| formula | space group | system | functional | remark | result |
|---|---|---|---|---|---|
| amorphous InGaZnO4 of low density (5.53 g/cm³) | - | O atom (neighbours Ga at 1.85 Å (which has 4 O), Ga at 1.89 Å (4 O), Zn at 2.03 Å (4 O); 2.53 Å from the defect) at an O vacancy (charge +2; the missing O was bonded to 1 In, 1 Ga and 1 Zn; nearest metals Zn at 2.4 Å, In at 2.5 Å, Ga at 2.7 Å, Zn at 3.0 Å and In at 3.2 Å) | LAK ΔSCF on r2SCAN geometries | not checked against measurements; a learned potential made the glass; without the cell's charged background, about 0.2 eV higher per unit of positive charge | core-level O 1s binding-energy shift (relative to its element's mean in the defect-free film) 1.35 eV |
| am-SiO2 with a surface OH concentration of 4.1 per nm² | - | O atom (in a molecule with no bond to the surface; bonded to H and C; donating an H bond to O) of intact adsorbed EtCOOH, coverage 0.69 × 10¹⁴ cm⁻² | r2SCAN ΔSCF on r2SCAN+rVV10 geometries | not checked against measurements; one small patch, and a learned potential made the glass; the surface is metastable, as it has a lower form | core-level O 1s binding-energy shift (relative to O bonded to H and C in gaseous EtCOOH) -0.81 eV; initial-state part of the O 1s shift (relative to O bonded to H and C in gaseous EtCOOH) 0.20 eV; final-state (screening) part of the O 1s shift (relative to O bonded to H and C in gaseous EtCOOH) -1.01 eV |
| beta-Ga2O3 | C2/m | interstitial O, charge 0, on the O site with 3 Ga at 1.84 to 1.94 Å, atom: O with 1 O at 1.45 Å and 2 Ga at 1.86 to 1.92 Å, bonded to the defect's own O | HSE06 ΔSCF on r2SCAN geometries | such values missed their lab check | core-level O 1s binding-energy shift (relative to the same site in the perfect crystal) 1.96 eV; core-level O 1s binding-energy shift (relative to the mean over O's sites in the perfect crystal) 1.73 eV |
| SiO2 on Si(001) (model 3) | - | O atom (bonded to 2 Si at 1.63 to 1.65 Å with an angle of 135°; 2.7 Å from the defect's centre; 1.2 Å into the amorphous SiO2 from the interface) at a Si dangling bond (backed by three Si, a centre of the Pb family) with N in place of the Si (charge 0; 1.1 Å into the Si from the interface) in a stack | HSE06 ΔSCF | atoms' shifts narrowly missed their lab check; one small model of the interface | core-level O 1s binding-energy shift (relative to the same atom without the defect) 0.20 eV |